{"formula": "Fe4LuBaO7", "sg": "I-4", "xc": "r²SCAN", "magnetic moment [μB/atom]": 1.31}
{"formula": "AlCuCo2", "sg": "P4/mmm", "xc": "HSE", "remark": "doubtful: it relaxed to a cell whose proportions differ from the given one's by over 8%", "formation energy per atom [eV/atom]": -0.29}
{"formula": "Sc6S2OSe6", "sg": "Imm2", "xc": "r²SCAN", "remark": "doubtful", "hole eff. mass (directional harmonic avg.) [m_0]": 3.911}
{"formula": "Al4BAs5", "sg": "I-4m2", "xc": "HSE", "formation energy per atom [eV/atom]": -0.40}
{"formula": "TiCoCu2Se4", "sg": "I-42m", "xc": "DFT-LDA", "mean density of states in a window of roughly ±0.2 eV centred on E_F [states/eV per atom]": 0.691, "spin polarization around the Fermi energy [%]": -90.18, "maximum local spin moment [μB]": 2.076}
{"formula": "PtHf2Ge", "sg": "P21/m", "xc": "SevenNet-0 (machine-learned potential)", "G_VRH [GPa]": 27.36, "aggregate Young's modulus Y (VRH) [GPa]": 77.27, "ν_VRH": 0.412, "longitudinal acoustic velocity (polycrystalline average) [km s⁻¹]": 3.649, "polycrystalline transverse sound velocity [km s⁻¹]": 1.410, "Debye temperature from elastic wave velocities [K]": 178.9}
{"formula": "IrMoTaMn", "sg": "P4/nmm", "xc": "GGA-PBEsol", "V/N [Å^3/atom]": 14.8}
{"formula": "AlPdLi2", "sg": "F-43m", "xc": "r²SCAN", "bulk modulus B_0 [GPa]": 72}